Computed values

[DFT-r2SCAN] Sc3Ga5O12 [P21/m], (100) surface: ionization potential = 6.7 eV
[r²SCAN+rVV10] NbNaTe2 [P63/mmc], (10-10) face: ionization potential = 4.4 eV
[r²SCAN+rVV10] CsBiTe2 [R-3m], (10-14) surface: ionization potential = 4.5 eV
[r²SCAN+U] perovskite CrMn2SbO6, (101) face: ionization potential = 5.5 eV